DFT results

With r²SCAN, we obtain for hexagonal Sc3PtAl3Sn2 (P-62m) an Al NQCC (absolute value) of 6.43 MHz, a highest Al NQR frequency of 1.93 MHz, a Vzz(Sn) of -12.0 ×10²¹ V/m² and an electric field gradient asymmetry η at the tin nucleus of 0.00.
Calculations on C7H6CuN5 (P21) with r²SCAN+rVV10 yield a hole DOS effective mass of 19 m₀, an effective valence band density of states (300 K) of 2.1e+21 per cm³ and a valence-band separation Ev1 − Ev2 of 0.00 eV.
Calculations on orthorhombic RbK2AlP2 (Ibam) with r²SCAN+rVV10 shifted to the HSE06 gap yield a refractive index along the a axis at 589 nm of 2.96, a refractive index for 589 nm light polarised parallel to the b-axis of 2.83 and a refractive index n in the crystallographic c direction at λ = 589 nm of 2.74.
Calculations on monoclinic CrFeP (P2_1/m) with HSE06 yield a theoretical E_gap of 0.0 eV.